Computed values

4H-SiC(0001), with one H on each top Si atom, etch step (*C)3Si• + Cl2(g) → (*C)3SiCl + Cl(g) (the dangling bond taking Cl from Cl2), 0.98 nm² cell; rev-vdW-DF2//r2SCAN+rVV10 (remark: r2SCAN+rVV10 missed its lab check on barriers; no saddle was found; on the hexagonally stacked one of this polytype's two terraces; semilocal DFT tends to lower or remove radicals' barriers); effective barrier (largest energy rise from an earlier to a later state along the pathway, including desorption): 0.39 eV
Si₂Ge-back-bonded Ge dangling bond near the interface of SiO₂ with strain-free Si₀.₅Ge₀.₅(001), 0.5 Å into the Si0.5Ge0.5 from interface 2, total charge 0, reaction: Ge-H + HF → Ge-F + H2; r²SCAN (remark: one path at one site in one model; the products have a lower arrangement; only H's modes are counted; not checked against measurements); zero-point vibrational energy (ZPVE) correction to the forward barrier height, with H: -0.129 eV; ZPE correction to the forward barrier (D): -0.091 eV; ZPE correction to the reverse activation energy (H): -0.048 eV; ΔZPE‡_rev (D): -0.034 eV; ΔE_ZPE (reaction, H): -0.082 eV; ZPE correction to ΔE_rxn with D in place of H: -0.058 eV
aqueous conversion of [Cd(C3H4N2)2(H2O)4]²⁺ (octahedral, singlet, ligand bound by 2 ring N, protonated at ring N ×2) to [Cd(C3H4N2)2(H2O)3]²⁺ (trigonal bipyramidal, singlet, ligand bound by 2 ring N, protonated at ring N ×2), balanced by liquid water; ligand, in any protonation state: imidazole; r2SCAN-D4/SMD//B3LYP-D4 with no outer waters (remark: not checked against measurements); standard Gibbs energy change at 25 °C: 8.0 kJ/mol
zinc-blende GaAs, arsenic on the gallium site adjacent to tellurium incorporated on the arsenic sublattice, in its lowest form at each charge; HSE06; (+1/0) charge transition level above the VBM at -1.5% hydrostatic volume change: 1.326 eV; (+1/0) transition level above the valence band maximum under -2% biaxial (001) in-plane strain, for the lowest-energy orientation: 1.218 eV; (+1/0) charge transition level above the VBM at -1% strain under uniaxial stress along [110], most favorable defect orientation: 1.262 eV
wurtzite MgO with 4 Zn for Mg in 16 formula units, one quasi-random cell, stress-free; HSE06 on r2SCAN+rVV10 geometries (remark: not checked against measurements; the wurtzite cell's phonons weren't tested); energy relative to the rock-salt phase: 47.7 meV per formula unit
Si(100)-(2×1), with one Br on each dimer atom, C atom (in C2H6In; bonded to 3 H and In; one of 2 alike) of reacted InMe3 (split into C2H6BrIn (with Br from the slab, with no bond to the surface) and CH3 (on Si)), coverage 0.85 per nm²; r2SCAN+rVV10 (remark: other products may be lower); C–H bond length: 1.09 Å; C–In bond length: 2.14 Å; vertical distance above the highest heavy atom of the adsorbate-free surface: 2.9 Å
a free-standing (-111) film of 6 cation layers cut from monoclinic (P21/c) HfO2, 2×1 cell, bare, doped with 2 Y for Hf and 1 O vacancy per 87 Å² cell, dopants in the second cation layer; r2SCAN+rVV10 (remark: not checked against measurements; includes a move of the O vacancy to the surface); dopant-induced mean bond-vector change of cation layer 1 (layers counted from the face near the dopants): 0.47 Å; dopant-induced mean bond-vector change of cation layer 2 (layers counted from the face near the dopants): 0.26 Å; dopant-induced mean bond-vector change of cation layer 3 (layers counted from the face near the dopants): 0.10 Å; dopant-induced mean bond-vector change of cation layer 4 (layers counted from the face near the dopants): 0.04 Å; dopant-induced mean bond-vector change of cation layer 5 (layers counted from the face near the dopants): 0.02 Å; dopant-induced mean bond-vector change of cation layer 6 (layers counted from the face near the dopants): 0.01 Å
SiH₂I adsorbed on Si-terminated IrSi(011) (b < a < c) precovered with 8.3 I nm⁻², 1.57 nm² cell; rev-vdW-DF2 (remark: the layer rearranges into a higher form than its reference, and a lower one may exist; an adsorbed state may be short-lived); closest Si(ads)–Ir(surf) contact: 2.33 Å; closest H(ads)–Ir(surf) contact: 1.74 Å; closest I(ads)–Si(surf) contact: 2.70 Å; longest intra-adsorbate Si-H bond length: 1.70 Å; internal Si-I bond length of the adsorbate: 2.60 Å
HCHO* → HCO* + H* on Rh(111) already carrying 11.9 × 10¹⁴ F adatoms/cm², 1.01 nm² cell; RPBE//rev-vdW-DF2 (remark: the barrier may be too high, as the path starts above the reactants' lowest state; any barrier to entering the layer is left out; only an estimate, as no saddle converged); apparent activation energy relative to the gas-phase reactant: 1.26 eV
hydroxylated rutile SnO2(110), with 4.7 terminal OH and 4.7 bridging OH per nm², ordered monolayer of the aminosilane C22H49NSi (O-H* + R-SiMe2(NMe2) → O-SiMe2R* + HNMe2, R = octadecyl), 2.33 molecules per nm², 1 per cell; rev-vdW-DF2 (remark: this kind of calculation missed its lab check; sensitive to the slab's thickness; such tilts were far too large); inclination of the molecular tails to the surface normal: 65 °
hexagonal La₂O₃, nitrogen incorporated on the oxygen sublattice, net spin 1 μB at charge 0 and 0 μB at charge -1; r²SCAN (remark: the host also self-traps holes; such energies were too low in their lab check); vertical emission energy for recombination of a valence band hole with the defect in charge state -1: 0.81 eV; vertical optical transition energy for hole ionization at q = 0: 2.42 eV
exchange reaction SiH₂ClCH₃(g) + BH₃(g) → SiH₃Cl(g) + BH₂CH₃(g); transition-state theory with Eckart tunneling on r2SCAN-D4//ωB97X-D3(BJ) (remark: not checked against measurements); log10 of the high-pressure-limit rate constant (cm³ molecule⁻¹ s⁻¹) at 100 °C: -19.7; log10 of the high-pressure-limit rate constant (cm³ molecule⁻¹ s⁻¹) at 200 °C: -18.5; log10 of the high-pressure-limit rate constant (cm³ molecule⁻¹ s⁻¹) at 300 °C: -17.7; log10 of the high-pressure-limit rate constant (cm³ molecule⁻¹ s⁻¹) at 400 °C: -17.1
TiSi₂O₆ in non-crystalline form, one Ar atom, at one cell's bottleneck, in a ring of 3 Ti, 3 Si and 6 O atoms, centred 2.11 Å from the nearest atom of the undisturbed glass, closest contact Ar to O 2.64 Å; PBE0-D3(BJ) on r2SCAN+rVV10 geometries (remark: not checked against measurements; a learned potential made the glass); ETS − E_gas for permeation (TS: highest point of the easiest path through the glass, gas: free-gas reference state): 1.61 eV; bottleneck energy of the easiest diffusion path through the glass, relative to the most stable site: 1.86 eV
fluorinated α-Al2O3(0001), with 10.2 F per nm², ligand transfer F* + Zn(CH3)2 → CH3* + ZnF(CH3), which hands CH3 to a top Al atom (originally bonded to 2 O and 2 F), 1.37 nm² cell; rev-vdW-DF2//r2SCAN+rVV10 (remark: r2SCAN+rVV10 missed its lab check on barriers; the starting site has a lower form); energy barrier from the adsorbed state: 0.11 eV; ΔETS (relative to the separated reactants): -0.33 eV; reverse barrier height referenced to the adsorbed products: 0.06 eV
solid Sr(C9H10BN6)2 (C9H10BN6 has SMILES c1cnn([BH-](n2cccn2)n2cccn2)c1), molecular crystal, space group P21/c, 4 formula units per primitive cell; rev-vdW-DF2 (remark: this method missed its lab check on differences between like compounds); ZPE(gas) − ZPE(crystal): -4.8 kJ/mol
ruthenium silicide RuSi [Pm3̄m], carbon atoms randomly occupying ruthenium lattice sites, 6.1 per 100 lattice sites, or 12% of the Ru sites; PBEsol (remark: the lattice partly rebuilt itself on relaxing); minimum interatomic distance r_min for C-C pairs: 2.69 Å; closest C···Ru contact: 2.06 Å; closest C···Si contact: 1.74 Å; minimum interatomic distance r_min for Ru-Ru pairs: 2.73 Å; closest Ru···Si contact: 2.25 Å; minimum interatomic distance r_min for Si-Si pairs: 2.45 Å
H diffusion along the coincidence interface of Ir(111) with Ti-terminated TiN(111), matched at 16:13 surface cells, rotated by 13.9°, TiN strained by 0.8% and 0.8%; RPBE (remark: the same calculation in r2SCAN missed its lab check; an idealized interface); segregation energy from the energetically most favorable site in bulk iridium (negative if exothermic): -0.72 eV
XeF₂ bound to hydroxylated monoclinic HfO₂(001), areal density of bridging OH 7.6/nm², coverage 0.95 per nm², intact; RPBE-D3//r2SCAN+rVV10 (remark: not checked against measurements; at best metastable, as a reacted form is lower in r2SCAN+rVV10); E_ads (negative for stable adsorption): -0.52 eV
bare Ni(111), ordered monolayer of the phosphonic acid C8H19O3P (R-PO(OH)2 → RPO3H* + ½ H2, R = octyl), 3.21 molecules per nm², 1 per cell; r2SCAN+rVV10 on rev-vdW-DF2 geometries (remark: this kind of calculation missed its lab check; such changes were mostly too negative); change in work function after coating (Δφ): -1.24 eV
Cl transfer to the surface (SiHCl₃* → SiHCl₂* + Cl*) on the Si-terminated (112) slab of tetragonal WSi₂ with a preadsorbed O layer of 12.9 atoms nm⁻², 1.24 nm² cell; rev-vdW-DF2 (remark: not checked against measurements; the surface itself rearranges; may include a further rebuilding of the surface); reaction energy relative to isolated adsorbed species, without coadsorbate interactions: -0.48 eV
reaction Ru(EtCp)2* → Ru(cyclo[C(CH2CH3)CCHCHCH])(EtCp)* + H* on Ru(10-15); harmonic transition-state theory on RPBE//rev-vdW-DF2 (remark: an adsorbate's ring lies on the surface, and has nearly left its metal; the barrier may be too low, as DFT didn't follow the whole path); common logarithm of the rate constant of the back reaction in s⁻¹ per site, at 300 °C and unit coverages: -8.1
cleavage of the Si–Si bond in the Si cluster model SiH₂(SiH₃)-SiH₃ by aqueous HF₂⁻, 1 further explicit water, etchant at 1 mol/L, associative path; DLPNO-CCSD(T)/CBS//B3LYP-D4 plus ωB97M-V/SMD solvation (remark: this method missed its lab check; with so few waters the separated reactants lie too high, so the etchant seems too reactive); ΔG of the reactant complex vs. separated reactants (25 °C): 35.8 kJ/mol; first transition-state free energy referenced to the reactants at infinite separation (silicon–fluorine bond formation, 25 °C): 75.3 kJ/mol; ΔG(INT) vs. separated reactants (adduct, 25 °C): 70.5 kJ/mol; Gibbs free energy of TS2 (Si–Si cleavage with 2 H transfers) relative to the separated reactants at 25 °C: 122.7 kJ/mol; G(product complex) − G(separated reactants) at 25 °C: -59.3 kJ/mol
short-circuited TiN(111)/Pca2_1-HfO₂(001)/TiN(111) heterostructure with each electrode terminated by its Ti plane, 8 cation planes thick, rock-salt TiN strained to fit the film, abrupt single-domain model, polarization counted from cubic fluorite, with 1 O removed for each outermost cation at its top interface, at the top electrode; RPBE on r2SCAN+rVV10 geometries (remark: the same calculation in r2SCAN+rVV10 missed its lab check; electrons in the film probably pin an interface's barrier; includes any change in the interface's bonding); n-type SBH difference between polarization states (away from minus toward the electrode): 0.92 eV
MoCl₄* on Si-terminated Mo₃Si(110) precovered by CH₃* at 7.4 nm⁻², 1.35 nm² cell; rev-vdW-DF2 (remark: the layer has a lower arrangement that the search missed); q_Bader(ads): -0.12 e; adsorption-induced work function change: 0.45 eV; highest harmonic wavenumber of the adsorbate: 411 1/cm
CH3NCH2 adsorbed on Al-terminated Al3Ti(110) precovered with 8.6 C per nm², 1.4 nm² cell; rev-vdW-DF2 (remark: this method missed its lab check on clean surfaces; the surface itself rearranges; the layer rearranges into a lower form than its reference; the layer has a lower arrangement that the search missed; may include a further rebuilding of the surface); adsorption energy (negative values indicate binding): -2.69 eV
the gas-phase ligand exchange Ru(MeCp)2 + AlCl3 → Ru(MeCp)Cl + Al(MeCp)Cl2; ωB97X-D3(BJ); distance between the Ru and C atoms of the reacting bond in the first reactant: 2.16 Å; Mayer bond order of the reacting Ru-C bond in the first reactant: 2.42; Hirshfeld charge of Ru in the first reactant: 0.30 e; reacting Al-Cl bond distance in reactant 2: 2.07 Å; Al-Cl Mayer BO (reacting bond, reactant 2): 1.27; q(Al) (Hirshfeld, second reactant): 0.54 e
amorphous Si₄₀O₇₀ cell representing SiOₓ at x = 1.75, reaction Si-Si + HBr → Si-Br + H-Si of one molecule with one Si-Si bond, at one 2.37 Å bond picked for a low transition state, with the attacked Si bonded to 3 O and 1 Si, and the leaving Si to 3 O and 1 Si at angles of 107°, 110° and 112° to the bond, in the product; r2SCAN+rVV10 (remark: the glass is a bond-switching model); Si(attacked)–Si(leaving) distance: 3.70 Å; distance between the attacked Si and the Br of the molecule: 2.21 Å; distance d(Br–H) between the molecule's Br and the H being transferred: 2.74 Å; distance between the leaving Si and the transferred H: 1.44 Å
In-Ga-Zn oxide (amorphous, 2:1:3 metal atomic ratio), O atom (of a hydroxyl; neighbours Ga at 1.91 Å (which has 4 O), Zn at 2.23 Å (5 O), In at 2.30 Å (6 O); H at 1.012 Å; 1.01 Å from the defect) at interstitial H (charge +1; as a hydroxyl; nearest metals Ga at 2.2 Å, Zn at 2.4 Å, Zn at 2.6 Å, Ga at 2.9 Å and In at 2.9 Å); HSE06 ΔSCF on r2SCAN geometries (remark: a learned potential made the glass; without the cell's charged background, about 0.2 eV higher per unit of positive charge); EB(O 1s) − ⟨EB(O 1s, defect-free film)⟩: 1.75 eV
Au [Fm3̄m], Te substituting for Au at the (111) coherent twin boundary; r2SCAN (VASP); defect relaxation volume away from the fault, in the bulk-like region: 9.5 Å^3
ZnTe [F-43m], P on Te's site next to a vacancy of Zn, in its lowest form at each charge; DD-r2SCAN (remark: the pair may not be bound; not checked against measurements); charge-state transition level (2-/-) referenced to the VBM: 0.57 eV; pressure coefficient of ε(-1/-2) − EV: -82 meV/GPa; d(EC − ET)/dp, -1/-2 level: 188 meV/GPa
Mo(110), with half a layer of O in threefold hollows (2×1), Si atom (in SiH3; bonded to 3 H, and to O of the surface) of the adsorbed product of the step SiH3(NiPr2) → SiH3* + NiPr2*, coverage 0.89 per nm²; PBEsol ΔSCF on r2SCAN+rVV10 geometries (remark: its lab check passed, but had no case like this; the product may have lower forms); Si 2p3/2 core-level binding energy relative to EF (calibrated against one experimental peak): 101.28 eV
adsorbed Pt monomer at a type-B step (triangular microfacet) on Al(111); transition-state theory on RPBE with r2SCAN+rVV10's prefactor (remark: the same calculation in r2SCAN+rVV10 missed its lab check on barriers; the adatom is metastable, as it's lower once it enters or rearranges the surface; the prefactor is assumed, and may be tenfold off); rate constant k(25 °C) per path for terrace hops: 2.5e+10 s⁻¹; rate constant k(100 °C) per path for terrace hops: 6.1e+10 s⁻¹